DFT results

Formula	Space group	System	Theory	Threshold energy for strong absorption (10 per micrometer) [eV]	Optical reflectivity at a wavelength of 589 nm [%]	Refractive index n (λ = 589 nm)	Im(ñ) at 589 nm	Refractive index n (λ = 193 nm)	Im(ñ) at 193 nm	experiment
Ag2GaAsSe4	I-4, no. 82	-	r2SCAN	1.464	36.22	3.522	1.280	1.997	1.884	-
Na4Y2ScInS8	C2/m, no. 12	biaxially strained by +3% in the (100) plane, cell otherwise fixed	Hartree-Fock	9.570	7.958	1.786	0.000	1.952	0.000	-
NaNbWO6 (sodium niobium tungsten oxide)	P-421m, no. 113	-	GW (G0W0@r²SCAN)	4.617	14.45	2.226	0.000	2.235	1.645	-
W2AlInO8 (tungsten aluminum indium oxide)	Cm, no. 8	-	r²SCAN-L	2.899	22.64	2.815	0.040	1.790	0.761	-
orthorhombic ZnSiN2	Pna21, no. 33	under +3.6% shear between [100] and [010]	PBEsol	4.774	16.50	2.368	0.000	2.869	1.309	ZnSiN2 (Pna21): refractive index = 2.205 (film, at 676.4 nm, along c, TE max guided mode, assumed to be n_z)
Y2S3	Fddd	-	PBEsol	2.467	26.66	3.134	0.034	2.270	1.760	Y2S3 (P21/m): refractive index = 2.61 (at 589 nm)
AgSbF4	P4/mmm, no. 123	-	TASK	5.460	6.979	1.718	0.000	2.079	1.096	-
LaBiO2Te	P21/m, no. 11	-	PBEsol	2.391	34.38	3.831	0.115	1.723	1.813	-
chalcopyrite MgGeP2	-	+2% (001) biaxial strain	PBEsol	2.088	40.62	4.450	0.523	1.397	2.546	-
InAl2GaAs2Bi2	Cm	on the lattice of InAl2GaAs2Sb2	B3LYP	2.242	35.22	3.881	0.375	1.328	2.729	-
BNH5Br	Cmc21, no. 36	-	MS0	6.653	6.327	1.672	0.000	2.112	0.079	-
LiMnO4 (lithium manganese oxide)	Cmcm, no. 63	-	HSE06	3.168	15.72	2.314	0.000	1.467	1.235	-
Sc2AlNbO7 (scandium aluminum niobium oxide)	C2/m, no. 12	C2/m site ordering, fraction of unlike pairs = 0%	HSE12	6.070	9.601	1.898	0.000	2.455	0.312	-
CsMg3ZnPAs2	Pmm2, no. 25	-0.5% (010) biaxial strain	r2SCAN	2.693	27.13	3.168	0.132	1.190	2.114	-
Bi3GaS3Te3	Pm, no. 6	-1.2% (001) biaxial strain	GW (G0W0@r²SCAN)	2.033	44.91	4.977	0.645	0.928	1.820	-
CaWO4	I41/a	+6.75% shear strain between [110] and [001]	r2SCAN	4.895	12.97	2.126	0.000	2.042	0.785	unstrained CaWO4 (scheelite, I41/a): refractive index = 1.926 (at 589 nm, mean of highest and lowest indices)